Computed values

Compound & Symmetry & Method & Remark & Minimum optical phonon frequency ω_min at the Γ point (imaginary modes negative) [cm⁻¹] \\
\hline
In₃GaAlSb₅ & Imm2 & GGA-PBEsol & - & 33.78 \\
RaCd₂P₂ & P3̄m1 & GGA-PBEsol & - & 65.51 \\
V₇Si & I4/mmm & MACE-MPA-0 (machine-learned potential) & - & 112.5 \\
Mn₂Ag₂AsS₆ & C2/m & PET-OMat-S (machine-learned potential) & not the ground state & 25.75 \\